Calculated properties

hydroxylated (111) surface of MgO with a bridging OH coverage of 13.1 nm⁻², surface O atom (bonded to 3 Mg, and to Si of the adsorbate; 0.2 Å above the adsorbate-free surface's top heavy atom) beside the adsorbed product of the step O-H* + SiMe3(NMe2) → O-SiMe3* + HNMe2, coverage 1.09 per nm²; r²SCAN+rVV10 (remark: the product may have lower forms); bond length O-Mg: 2.13 Å; bond length O-Si (to the adsorbate): 1.62 Å